Task: estimate the r2SCAN meta-GGA result for Ca$_{2}$SF$_{2}$ (P-3m1, No. 164).
Answer: volume 17 A^3/atom

Task: estimate the SevenNet-0 (machine-learned potential) result for AgNaTa$_{2}$O$_{6}$ (Amm2, No. 38).
Answer: heat of formation -2.3 eV/atom

Task: estimate the r²SCAN+D3(BJ) result for β-V2O5 (P21/m) (remark: doubtful).
Answer: conduction-band effective mass 1.09 m_e

Task: estimate the rev-vdW-DF2 result for WHfS4 (P-6m2) (on the lattice of WMoS4).
Answer: mean nearest-neighbour distance 2.444 angstrom and mean distance between the hafnium site and the 6 closest atoms 2.475 angstrom

Task: estimate the SevenNet-0+D3(BJ) (machine-learned potential) result for TiAlO3 (R3m, no. 160).
Answer: heat of formation -2.6 eV/atom

Task: estimate the r2SCAN meta-GGA result for Sr$_{2}$ScPt$_{4}$Ga$_{3}$ (P-4m2, No. 115).
Answer: heat of formation -1.0 eV/atom

Task: estimate the HSE06 hybrid DFT result for P2-NaCoO2 (P63/mmc) (+3% shear strain between [1-100] and [0001]) (remark: doubtful: two programs disagree under PBEsol).
Answer: computed E$_{g}$ 4.0 eV

Q: What does HLE17 give for silica (Cc, No. 9) (+3% shear strain between [010] and [001])?
A: The conduction-band effective mass is 0.60 m_e.
Experiment gives SiO2 (amorphous) an electron mass of 0.5 m_e (film, tunnelling effective mass, thermally grown thin oxide, Fowler-Nordheim tunnelling).